DFT results

compound & space group & method & volume per atom [A^3/atom] \\
\hline
RbNbF6 (rubidium hexafluoroniobate) & No. 225 & PBE & 27 \\